the gas-phase dissociation NbO(NH2)⁻ → NbO + NH2⁻ by ωB97M-V//ωB97X-D3(BJ) (remark: not checked against measurements; a ground state's spin is unsure) -> fragmentation energy at 0 K 3.98 eV
La-doped layered hexagonal Al$_{0.67}$Sc$_{0.33}$N (8.33% of cation sites, layers held flat), wz (0001) in-plane lattice, ε$_∥$ = -1%, 1 SQS, Al$_{28}$Sc$_{16}$La$_4$N$_{48}$ by HSE06 on r2SCAN+rVV10 geometries (remark: not checked against measurements) -> total energy relative to the wurtzite-structure film 366.6 meV per formula unit
Pt$_2$NiGe (Fmmm), r²SCAN geometry, a < b < c setting by r2SCAN + Boltzmann transport with a constant relaxation time (remark: this method missed its lab check on Hall coefficients for a constant mean free path; the mean Hall coefficient's sign depends on the scattering that is assumed) -> weak-field ordinary Hall coefficient at 295 K with the magnetic field along the a axis 8.16 ×10⁻¹⁰ m³/C, low-field ordinary Hall constant at 295 K for a field applied along the b direction (positive if hole-like) 2.92 ×10⁻¹⁰ m³/C, ordinary Hall resistivity per unit field ρ$_H$/B at 295 K for weak B along c (negative for electron-like conduction) -10.8 ×10⁻¹⁰ m³/C, ordinary ⟨R$_H$⟩ (295 K, B → 0, orientation average) 0.086 ×10⁻¹⁰ m³/C
complexation of aqueous [MoO$_2$(OH)$_2$(H$_2$O)] by C$_2$H$_5$NO$_2$ to form [MoO$_2$(C$_2$H$_4$NO$_2$)(OH)(H$_2$O)] with loss of H$_2$O, ligand, in any protonation state: glycinate by ωB97M-V/C-PCM//B3LYP-D4 with no outer waters (remark: not checked against measurements, and ωB97M-V/SMD's mean absolute error on binding constants is 8.1 log units) -> log K value for the reaction at 25 °C 6.7
amorphous InGaZnO$_4$, Zn atom (with a share of the trapped electrons; neighbours O at 1.94, 2.02 and 2.11 Å; nearest metal Ga at 2.58 Å; 1.56 Å from the defect) at an O vacancy holding one H (charge -1; as H on metal; the missing O was bonded to 1 In and 2 Ga; nearest metals Ga at 1.5 Å, Zn at 1.6 Å, Zn at 2.3 Å, Ga at 2.5 Å and Ga at 3.0 Å) by r2SCAN meta-GGA (remark: a learned potential made the glass; metals trap two of the electrons, and in HSE06 such forms are almost never as stable as charge +1) -> change in s-orbital occupation in the atomic sphere relative to the same atom in the defect-free structure 0.08
the reaction Si(CH3)(OC(CF3)(CHC(CF3)(O)))* → SiOC(CF3)(CHC(CF3)(O))* + CH3* on Ir(111) by RPBE//rev-vdW-DF2 -> E$_{TS}$ − E$_{IS}$, with the adsorbed reactant as initial state 1.18 eV
slab model of the tetragonal HfO$_2$ (112) surface (P42/nmc, free-standing, 8 cation layers), 1 O replaced with 1 NH per face per 36 Å² surface unit cell, indices based on a 3.6 × 3.6 × 5.2 Å unit cell by HSE06 on r2SCAN+rVV10 geometries (remark: this method missed its lab check; it may have no barrier to the lower form; sensitive to the arrangement of H; only metastable; the k-mesh can miss a band edge) -> ionisation potential from the bulk valence band maximum averaged over the two faces 8.03 eV
reaction 2 Al(CH3CH(CH2)CH3)3(g) + 1/2 [RhCl(PF3)2]2(g) → RhAl(s) + Al(CH3CH(CH2)CH3)2Cl(g) + 4 CH3C(CH2)CH3(g) + 2 PF3(g) + 2 H2(g) by optB88-vdW//rev-vdW-DF2 (remark: this method missed its lab check, putting depositions too far uphill) -> reaction energy from total electronic energies 0.67 eV, ΔG$_{rxn}$ (200 °C, each gas at 1 bar) -4.76 eV, ΔG$_{rxn}$ (300 °C, each gas at 1 bar) -5.74 eV, ΔG$_{rxn}$ (400 °C, each gas at 1 bar) -6.72 eV
SiC (polytype 3C, space group F-43m, dopant Bi, C-site dopant occupancy 3.12%, concentration 1.5×10²¹ cm⁻³), periodically doped with neutral impurities, r2SCAN cell parameters from before doping, excluding SOC by r2SCAN meta-GGA (remark: not checked against measurements) -> penetration of the Fermi level into the rigid conduction band of the undoped host filled with as many electrons 0.643 eV, Fermi-level DOS of the undoped crystal in the rigid-band approximation (RBA) at the same electron density n 4e+21 per eV per cm³
CoSi (P2$_1$3), self-supporting film (orientation (100), thickness 0.66 nm), 12 atomic layers, both surfaces ending in Co/Si, truncated 0.87 Å above the next Co/Si layer, ordered top-side F adsorbate layer, 5.2 × 10¹⁴ atoms/cm² by PBEsol on rescaled r2SCAN geometries (remark: functionals differ widely on its moments) -> electronic density of states D(E$_F$) per atom of the conducting material 0.531 states/(eV atom)
bare Ge(001)-2×1 surface, reaction Sn (second layer) + Ge (top layer) → Sn (top layer) + Ge (second layer) (direct exchange between the top two layers; the two bonded atoms swap places directly, with no adatom or vacancy to help), 2.56 nm² surface cell by r2SCAN+rVV10 (remark: a bare dimer is flat rather than buckled in some state; a structure isn't fully relaxed; its electronic state is in doubt) -> ZPE correction to E$_a$ -0.02 eV
MoOCl4 adsorbed on bare α-Al2O3(0001), coverage 0.73 per nm², intact by HSE06-D3//r2SCAN+rVV10 (remark: not checked against measurements; partly dissociated, with a bond stretched by over 18%; a bond of the surface opens) -> binding energy to the surface (negative if bound) -2.86 eV